First-principles data

Formula, Space group, Functional, Remark, Formation energy [eV/atom], experiment
hexagonal CaLiP, #189, LDA, doubtful: it includes the strain energy of another functional's geometry, -1.11, -
rhombohedral Hg5SSe4, #160, PBEsol, -, -0.19, -
tetragonal AlVN, #129, BLYP, doubtful: it includes the strain energy of another functional's geometry, -0.70, -
orthorhombic NbTa2VS8, #47, PBEsol, -, -0.92, -
LiCrMn3O8, R3m, PBE+U, -, -2.03, -
TlNbGe2, P63mc, PET-MAD-S 1.6 (machine-learned potential), doubtful: it relaxed to a cell whose proportions differ from the given one's by over 8%, 0.37, -
tetragonal Ga2CdPdCa, #129, PBEsol, -, -0.55, -
Zr3TiN2, Pm, rev-vdW-DF2, doubtful: it includes the strain energy of another functional's geometry, -1.41, -
orthorhombic GaLuPAs, #25, PBE+D3(BJ), -, -0.50, -
CrMn2ScN, P4/mmm, PBE, doubtful, -0.26, -
rhombohedral Al10CoMo, #148, LDA, -, -0.15, -
K2NaNb3S9, P3m1, PBE, -, -0.94, -
tetragonal MgCdSeTe, #123, PET-OMAD-S (machine-learned potential), -, -0.66, -
tetragonal ZrSrO3, #127, r2SCAN, -, -3.63, ZrSrO3 (Pnma): formation enthalpy -1767.3 kJ/mol (298 K)
orthorhombic GaIn3Te3Se, #71, r²SCAN+rVV10, doubtful: it includes the strain energy of another functional's geometry, -0.37, -
rhombohedral Sn3CdS4, #166, AM05, doubtful: it includes the strain energy of another functional's geometry, -0.52, -
hexagonal Au2Ge, #194, optB88-vdW, doubtful: it includes the strain energy of another functional's geometry, 0.17, -
tetragonal AlSc4YN6, #99, MACE-MPA-0 (machine-learned potential), -, -1.67, -
Hf2TiSe6, P-3m1, r2SCAN, doubtful: it includes the strain energy of another functional's geometry, -1.46, -
hexagonal SbNbC2, #186, rev-vdW-DF2, -, 0.75, -
rhombohedral Hf3Ge3N8, #166, PBE, doubtful: it includes the strain energy of another functional's geometry, -0.76, -
KLiSO, P3m1, LAK, -, -1.19, -
monoclinic GeCPb6, #8, PBEsol, -, 0.43, -
cubic Ga6Y, #221, PBEsol, -, 0.48, -
Al2TeO6, Cmmm, PBEsol+D3, doubtful: it includes the strain energy of another functional's geometry, -2.23, -
rhombohedral InSbSTe2, #160, r2SCAN, doubtful: it includes the strain energy of another functional's geometry, -0.30, -
orthorhombic Ag2GeO3, #36, PBE, -, -0.77, -
InGa5N6, Cm, rev-vdW-DF2, doubtful: it includes the strain energy of another functional's geometry, -0.41, -
rhombohedral Sc4AlN5, #166, PBEsol, -, -1.91, -
RuBN2, P-6m2, r2SCAN, doubtful: it includes the strain energy of another functional's geometry, 0.65, -
tetragonal PbMgO2, #99, r²SCAN+rVV10, doubtful: it includes the strain energy of another functional's geometry, -1.89, -
cubic K6NCl3, #225, PBEsol, -, -0.90, -